DFT results

1. hydrogenated amorphous silicon carbonitride (a-SiCN:H, 21 at.% H, Si₄₆N₃₂C₂₆H₂₈ cell), one CO molecule, at one cell's bottleneck, in a ring of 11 Si, 7 C and 4 N atoms, centred 1.87 Å from the nearest atom of the undisturbed glass, closest contact O to H 2.07 Å: r²SCAN on r²SCAN+rVV10 geometries (remark: not checked against measurements; the glass is a bond-switching model; for the intact gas, which may also react with the glass; counted from a lower form of the glass) percolation barrier for diffusion through the glass, measured from the deepest site 0.87 eV
2. single Pt atom on freestanding 1T-SnS₂ monolayer with one S vacancy in the top S layer: RPBE on r²SCAN+rVV10 geometries (remark: not checked against measurements; from below, a trap on the path costs more to leave) top-to-bottom penetration barrier (Eb) from the as-landed adsorbed state 1.87 eV, through-sheet diffusion barrier from below, starting at the landing site 1.69 eV
3. gaseous GaCl(NH2)2: PBE0-D3(BJ) d_Ga-Cl (central atom-ligand bond) 2.136 Å, d_Ga-N (central atom-ligand bond) 1.798 Å, q(Ga) of the central atom, IAO 0.99 e, QTAIM charge on the central Ga 1.67 e
4. amorphous indium gallium zinc oxide with an atomic ratio of In:Ga:Zn = 1:1:2, Zn atom (neighbours O at 1.96, 1.98, 1.99 and 2.07 Å; nearest metal In at 2.98 Å; 2.23 Å from the defect) at an O vacancy (charge +1; the missing O was bonded to 1 Ga and 3 Zn; nearest metals Ga at 1.8 Å, Zn at 2.1 Å, Zn at 2.2 Å, Zn at 2.2 Å and In at 2.9 Å): r²SCAN (remark: a learned potential made the glass; it may ionize in a larger cell; this form is never the stable one in HSE06) s-orbital spin population in the atom's PAW sphere 0.005 electrons, p-electron spin moment of the atom within its PAW sphere 0.004 electrons, spin-up minus spin-down d occupation in the atom's PAW sphere 0.007 electrons